First-principles data

According to r²SCAN+rVV10, LiPbCl3 (space group R3c) has a static dielectric constant κ of 16. At the a learned potential, harmonic, on a structure that the potential relaxed and DFT didn't level, BMgNaO3 (space group P213, cubic) (element: Na) shows a minimum optical mode frequency at Γ from a machine-learning force field (MLFF, imaginary modes negative) of 144 1/cm, a highest Γ-point phonon frequency without LO-TO splitting (machine-learning potential) of 1341 1/cm, a minimum phonon frequency over cell-doubling q-points with a machine-learned interatomic potential (negative values denote imaginary frequencies) of 89 1/cm, an imaginary soft-mode frequency from an ML potential (most negative value, 0 if none) of 0 1/cm, a maximum phonon frequency (machine-learning potential) of 1421 1/cm and an average vibrational frequency calculated with a machine-learned force field of 489 1/cm.